Calculated properties

According to DFT (r2SCAN), a single In interstitial in amorphous SiO2 containing one OH group for every six Si atoms (in the 0 charge state, mean over the most stable site of each cell) (remark: the glass is a bond-switching model) has a Bader partial charge of indium of 1.09 e and a total magnetization of 1 μ_B.
At the r2SCAN+rVV10 level, a surface Zn atom (bonded to 3 O, and to Cl of the adsorbate; 1.8 Å below the adsorbate-free surface's top heavy atom) beside intact adsorbed SiH2Cl2 on bare amorphous InGaZnO4 (coverage 0.86 per nm²) (remark: one small patch, and a learned potential made the glass; at best metastable, as a reacted form is lower) shows a minimum bond distance r_min(Zn–O) of 1.89 Å, a largest bonded Zn–O distance of 1.98 Å and a length of the Zn-Cl bond to the adsorbed species of 2.53 Å.